At the DFT (r2SCAN) level, InCo<sub>4</sub>Dy<sub>7</sub>Ge<sub>12</sub> (P4/m) shows a quadrupole coupling size (In) of 200 MHz and a highest NQR line (In) of 33.3 MHz.